Q: What does r2SCAN give for orthorhombic ZrCrSb (Pnma) (+1.6% [010] uniaxial strain, lateral dimensions fixed)?
A: The net magnetization is 0.00 μB/atom.